First-principles data

hexagonal AlN (aluminum nitride) (space group P6_3mc), cleavage fracture along a (10-10) sheet of Ni_i defects, WZ phase, Ni coverage of the plane 1.62 nm⁻² = 1 per 4 primitive surface cells, cell charge q = 0, interlayer distance at the cut 1.79 Å, both surfaces Al–N terminated / r²SCAN (remark: not checked against measurements) / rigid ΔW_sep per Ni atom (doped minus pure crystal) -1.97 eV / ideal cleavage strength (rigid separation) 38.3 GPa / relative change in cohesive strength (peak traction) vs. the pure crystal -13.9 %